Gd3TiO [P-4m2, no. 115], lattice fixed to that of Gd3ZrO by DFT-r2SCAN (remark: doubtful) => elastic constant C44 48.74 GPa, Poisson's ratio from the Hill-averaged bulk and shear moduli 0.264, longitudinal acoustic velocity (polycrystalline average) 3.786 km/s, vt (polycrystal) 2.145 km/s, Debye temperature (elastic) 247.5 K
CdIn2Se4 (cadmium indium selenide) [P-42m, no. 111] by PET-OMat-S (machine-learned potential) => elastic constant C44 18.85 GPa, Poisson's ratio from the Hill-averaged bulk and shear moduli 0.280, longitudinal acoustic velocity (polycrystalline average) 3.035 km/s, vt (polycrystal) 1.678 km/s, Debye temperature (elastic) 178.4 K
CsKH2Cl4 [I422, no. 97] by PET-MAD-S 1.6 (machine-learned potential) => elastic constant C44 5.44 GPa, Poisson's ratio from the Hill-averaged bulk and shear moduli 0.346
Ga2Al4N3As3 [P3m1, no. 156] by PET-OMAD-S (machine-learned potential) => elastic constant C44 26.55 GPa, Poisson's ratio from the Hill-averaged bulk and shear moduli 0.365, longitudinal acoustic velocity (polycrystalline average) 5.551 km/s, vt (polycrystal) 2.561 km/s, Debye temperature (elastic) 339.9 K
K3TeF [Pm-3m, no. 221] by PBEsol+D3(BJ) => elastic constant C44 15.89 GPa, Poisson's ratio from the Hill-averaged bulk and shear moduli 0.225, longitudinal acoustic velocity (polycrystalline average) 3.943 km/s, vt (polycrystal) 2.350 km/s, Debye temperature (elastic) 259.4 K
In4Ga2Se5S [P3m1, no. 156] by PET-MAD-S 1.6+D3(BJ) (machine-learned potential) => elastic constant C44 9.94 GPa, Poisson's ratio from the Hill-averaged bulk and shear moduli 0.266
InGa6Sb5As2 [R3m] by MACE-MPA-0 (machine-learned potential) => elastic constant C44 21.52 GPa, Poisson's ratio from the Hill-averaged bulk and shear moduli 0.285, theoretical Vickers hardness (Hv, empirical model) 3.729 GPa, longitudinal acoustic velocity (polycrystalline average) 3.940 km/s, vt (polycrystal) 2.160 km/s, Debye temperature (elastic) 233.5 K
Ir3Co4Rh [P4mm, no. 99] by MACE-MPA-0 (machine-learned potential) => elastic constant C44 172.5 GPa, Poisson's ratio from the Hill-averaged bulk and shear moduli 0.280, longitudinal acoustic velocity (polycrystalline average) 5.587 km/s, vt (polycrystal) 3.089 km/s, Debye temperature (elastic) 438.1 K